Formula; Case; Functional; Remark; Initial-state Zn 1s binding-energy shift (relative to its element's mean in the defect-free film) [eV]; Initial-state Zn 1s binding-energy shift (relative to the same atom without the defect) [eV]
amorphous In-Zn mixed oxide with a molar In-to-Zn ratio of 1:3; "Zn atom (bonded to 4 O; 3.25 Å from the defect) at an O vacancy holding one H (charge -1; as H on metal; the missing O was bonded to 1 In and 3 Zn; nearest metals In at 1.5 Å, Zn at 1.8 Å, Zn at 1.9 Å, Zn at 2.2 Å and In at 3.3 Å)"; r2SCAN; "not checked against measurements; a learned potential made the glass; it may ionize in a larger cell; metals trap two of the electrons, and in HSE06 such forms are almost never as stable as charge +1; without the cell's charged background, about 0.2 eV higher per unit of positive charge; with the core hole its sign may differ"; -0.14; -0.32
amorphous mixed oxide of indium, gallium and zinc in the atomic proportions 5:1:6; "Zn atom (bonded to 4 O; 3.91 Å from the defect) at interstitial H (charge +1; as a hydroxyl; nearest metals Ga at 2.6 Å, In at 2.7 Å, In at 2.8 Å, In at 2.9 Å and Zn at 3.3 Å)"; r2SCAN; "not checked against measurements; a learned potential made the glass; without the cell's charged background, about 0.2 eV higher per unit of positive charge; with the core hole its sign may differ"; 0.12; 0.09
amorphous In-Zn mixed oxide with a molar In-to-Zn ratio of 1:1; "Zn atom (bonded to 4 O; 3.56 Å from the defect) at an O vacancy (charge +2; the missing O was bonded to 1 In and 2 Zn; nearest metals Zn at 2.0 Å, Zn at 2.1 Å, In at 2.2 Å, Zn at 3.4 Å and Zn at 3.6 Å)"; r2SCAN; "not checked against measurements; a learned potential made the glass; without the cell's charged background, about 0.2 eV higher per unit of positive charge; with the core hole its sign may differ"; 0.38; 0.06
amorphous In-Zn mixed oxide with a molar In-to-Zn ratio of 1:2; "Zn atom (bonded to 5 O; to 4 O without the defect; 3.44 Å from the defect) at an O vacancy (charge +2; the missing O was bonded to 2 In and 2 Zn; nearest metals Zn at 2.2 Å, In at 2.5 Å, Zn at 2.6 Å, In at 2.6 Å and Zn at 3.3 Å)"; r2SCAN; "not checked against measurements; a learned potential made the glass; without the cell's charged background, about 0.2 eV higher per unit of positive charge; with the core hole its sign may differ"; -0.25; -0.03
amorphous Ga-Zn mixed oxide with a molar Ga-to-Zn ratio of 1:1; "Zn atom (bonded to 4 O; 3.88 Å from the defect) at an O vacancy with one H 2.2 Å away (charge -1; as H on metal; the missing O was bonded to 1 Ga and 3 Zn; the metals nearest to the vacant site are Zn at 1.5 Å, Zn at 1.9 Å, Zn at 2.1 Å, Ga at 2.3 Å and Ga at 3.4 Å)"; r2SCAN; "not checked against measurements; a learned potential made the glass; the structure isn't a minimum in HSE06; metals trap two of the electrons; without the cell's charged background, about 0.2 eV higher per unit of positive charge; with the core hole its sign may differ"; -0.52; -0.29
amorphous In-Zn mixed oxide with a molar In-to-Zn ratio of 1:5; "Zn atom (bonded to 4 O; 3.14 Å from the defect) at an O vacancy holding two H (charge +2; as one H on metal and a hydroxyl; the missing O was bonded to 4 Zn; nearest metals Zn at 1.9 Å, Zn at 2.0 Å, Zn at 2.2 Å, Zn at 2.4 Å and Zn at 2.7 Å)"; r2SCAN; "not checked against measurements; a learned potential made the glass; without the cell's charged background, about 0.2 eV higher per unit of positive charge; with the core hole its sign may differ"; 0.00; -0.08
amorphous Ga-Zn mixed oxide with a molar Ga-to-Zn ratio of 1:2; "Zn atom (bonded to 4 O; 3.25 Å from the defect) at an O vacancy with one H 2.1 Å away (charge +1; as H on metal; the missing O was bonded to 3 Ga; the metals nearest to the vacant site are Ga at 1.9 Å, Ga at 2.2 Å, Ga at 2.4 Å, Zn at 2.6 Å and Zn at 2.7 Å)"; r2SCAN; "not checked against measurements; a learned potential made the glass; without the cell's charged background, about 0.2 eV higher per unit of positive charge; with the core hole its sign may differ"; -0.11; 0.01
amorphous InGaZnO4 with a low mass density of 5.53 g cm⁻³; "Zn atom (bonded to 4 O; to 5 O without the defect; 2.76 Å from the defect) at interstitial H (charge +1; as a hydroxyl; nearest metals Zn at 2.4 Å, Ga at 2.7 Å, Zn at 2.8 Å, Ga at 2.8 Å and Zn at 2.9 Å)"; r2SCAN; "not checked against measurements; a learned potential made the glass; without the cell's charged background, about 0.2 eV higher per unit of positive charge; with the core hole its sign may differ"; 0.24; 0.10